Within HSE12, Ca2Pt5AuAl4 (Cmmm) (+0.75% uniaxial strain along [001]) is found to have an energy relative to the unstrained structure of 0.738 meV per atom and a uniaxial stress (tension positive) of 1.768 GPa.